DFT results

According to EV93, a sheet of InSbSeTe2 (remark: doubtful) has an electron affinity χ of 4.27 eV.
At the r2SCAN+rVV10 level, Sb_As in ordered In0.25Ga0.75P0.75As0.25 (space group R3m, rhombohedral) (1 in 4) shows an energy of substitution of 1.16 eV.
At the GGA-PBEsol level, Ce_La in monoclinic LaTaO4 (1 in 4) shows a total spin moment per cell of 1 Bohr magnetons and a maximum spin magnetic moment on a single atom of 0.792 Bohr magnetons.
According to r²SCAN, a (1 0 0)-oriented surface of MnPdP (space group P4/nmm, tetragonal) (9.1 Å film) has a DOS within ~0.2 eV of EF of 0.377 states/eV per atom, a degree of spin polarisation around EF of -10.35 % and a maximum spin magnetic moment on a single atom of 3.776 Bohr magnetons.
According to r²SCAN, Sr4Zn2As2BiSb (space group Cm, monoclinic) has a ΔEf of -1.05 eV per atom.
At the r2SCAN+rVV10 level, a sheet of LiCrBr4 (space group P2/m, monoclinic) (3 layers) shows an electron effective mass m* of 1.06 m0.
At the r2SCAN+SOC level, Zr_Mo in A15 Mo3Ge (space group Pm-3n, cubic) (1 in 24) shows a DOS within ~0.4 eV of EF of 0.472 states/eV per atom.
According to GGA-PBEsol, a (1 1 0)-oriented surface of B19 WIr (8.2 Å film) has a DOS within ~0.2 eV of EF of 0.866 states/eV per atom.